formula  system  functional  remark  result
Ni substituting for Si at the coincidence interface of Si-terminated NiSi2(111) with Ti-terminated TiN(111)  1 antisite/0.88 nm², 7:12 surface-cell match, twist angle 10.9°, strain in TiN of -2.8% and -2.8%  DFT-r2SCAN  not checked against measurements; an idealized interface, with no sites tried inside the TiN  impurity segregation energy at the most favourable site with respect to a substitutional lattice site in bulk NiSi₂ (negative = exothermic) 0.35 eV
S substituting for Ni at the symmetric Σ3 [11̄0] tilt grain boundary with (111) boundary plane in fluorite NiSi₂  one impurity atom per 0.88 nm²  DFT-PBEsol  not checked against measurements; the solute relaxes over 1 Å off that site  impurity segregation energy at the most favourable site with respect to a substitutional lattice site in bulk NiSi₂ (negative = exothermic) -2.40 eV
Ni substituting for Si at the coincidence interface of Si-terminated NiSi2(111) with Si-terminated 3C-SiC(111)  substituting on the most open Si site, one antisite atom per 1.13 nm², matched at 9:13 surface cells, rotated by 13.9°, SiC strained by 2.9% and 2.9%  DFT-r2SCAN  not checked against measurements; an idealized interface, with no sites tried inside the SiC  energy change on moving the solute from a substitutional site in bulk NiSi₂ to the segregation site 1.96 eV
S substituting for Ni at the metastable form of the coincidence interface of Si-terminated NiSi2(111) with O-terminated α-quartz SiO2(0001)  1 solute per 0.88 nm², 7:4 surface unit cell match, twist angle 19.1°, SiO₂ strain 2.4% and 2.4%  RPBE  not checked against measurements; an idealized interface, with no sites tried inside the SiO2; the partner has distorted; the clean interface may be only metastable; the solute relaxes over 1 Å off that site  impurity segregation energy at the most favourable site with respect to a substitutional lattice site in bulk NiSi₂ (negative = exothermic) -3.33 eV